Calculated properties

Formula  Symmetry  System  Method  Calculated band gap [eV]
Cu2CdSiSeTe3  Cm  -3% strain applied along the [100] axis  GW (G0W0 from HSE06)  1.30
TiNbB4  Pmmm  (1+1) SL  HSE06 hybrid DFT  0.00